We ran DD-PBE0 on HSE06 geometries on the F-Nb pair (F<sub>O</sub>–Nb<sub>Hf</sub>) in monoclinic hafnia (P2<sub>1</sub>/c) (charge -1, spin 1/2, on the O site with 3 Hf at a mean 2.08 Å, about C1 symmetry, nucleus: Hf with 7 O at 2.05 to 2.26 Å, 5.69 Å from the atom with the most spin) (remark: this charge is never the stable one) and found that its net unpaired spin inside the atomic Voronoi polyhedron is -0.005 electrons. When Al(CH3CH(CH2)CH3)2(hfac) adsorbed on Al/Cu-terminated η2-CuAl(001) (axes b < c < a) (hfac: hexafluoroacetylacetonate) is calculated with rev-vdW-DF2, the ΔZPE of adsorption is -0.04 eV, the net QTAIM charge on the adsorbate is -1.87 e, the adsorption-induced work function shift Δφ for a surface area of 1.48 nm² per adsorbate is 0.22 eV and the highest harmonic wavenumber of the adsorbate is 3092 cm^-1. When the band of the bend of CH bonded to two C and Ir (the 6th highest in wavenumber of 8 such; one mode per cell) at the reacting site after the step O-H* + Ir(EtCp)(cod) → O-Ir(cod)* + EtCpH (cod = 1,5-cyclooctadiene) on hydroxylated α-cristobalite SiO<sub>2</sub>(101) (single silanols, 4.9 OH/nm²) (1.6 nm² cell) is calculated with DFT-PBEsol (remark: not checked against measurements; another conformer than in r2SCAN+rVV10; the product may have lower forms; rough, from few k-points), the in-plane infrared intensity I<sub>x</sub> + I<sub>y</sub> per cell is 16 km/mol. When hexagonal BN (boron nitride) (P6<sub>3</sub>/mmc) (layered hexagonal structure, in shear on (0001) along [2-1-10], other stresses relaxed) is calculated with r2SCAN+rVV10, the strain normal to the shear plane at 1.4% shear strain is 0.0 %, the strain normal to the shear plane at 3.5% shear strain is 0.1 %, the strain normal to the shear plane at 7% shear strain is 0.4 %, the strain normal to the shear plane at 8.8% shear strain is 0.5 %, the strain normal to the shear plane at 10.5% shear strain is 0.7 % and the strain normal to the shear plane at 12.2% shear strain is 0.9 %.